Computed values

LaAuIn (space group P-62m, hexagonal) by DFT-r2SCAN -> bulk modulus 78 GPa